formula, system, method, average Bader charge of Hf [e], average Bader charge of Zr [e], average Bader charge of O [e]
antipolar orthorhombic (Pbca) Hf0.5Zr0.5O2, "clamped to the polar phase's (111) plane at 0% biaxial strain, in its own lowest orientation, one quasi-random Hf16Zr16O64 cell", r2SCAN+rVV10, 2.73, 2.69, -1.36